| Formula | Symmetry | System | Method | Remark | Mean electron mass [electron masses] |
|---|---|---|---|---|---|
| RhKSe₂ | R3̄m | - | LDA | - | 0.27 |
| ordered Ta₀.₅Nb₀.₅I₃Br | C2 | - | SG4 | doubtful: the gap is so narrow that the bands may be inverted | 1.51 |
| Sn₂PbSrO₆ | I4̄2m | - | MN15-L | - | 0.36 |
| silver antimony disulfide (AgSbS₂) | Pnma | +1% biaxial strain in the (010) plane, other dimensions held | PBEsol | doubtful | 0.33 |
| AlLiSiGeO₆ | P2 | - | HSE06 | - | 0.51 |
| KSrAs | P4/nmm | on the lattice of KSrSb | LAK | - | 0.24 |
| Al₂Se₃S₂ | Cm | +1% uniaxial strain along [010] | optB88-vdW | - | 0.62 |
| rhombohedral lanthanum aluminum oxide | R3̄c | +1.2% shear strain between [1-100] and [11-20] | PBEsol | - | 0.63 |
| ordered PbMg₂S₀.₅Se₂.₅ | P3m1 | - | r²SCAN | - | 0.84 |
| Si2H7NS | Cc | +1.5% biaxial strain in the (001) plane | r2SCAN+rVV10 | - | 0.64 |
| CdCaC₂O₆ | R3̄ | on the lattice of CaMgC2O6 | MS1 | - | 1.11 |
| C₂N₄O₄Se₃ | C2/c | - | HSE06+D3(BJ) | - | 2.01 |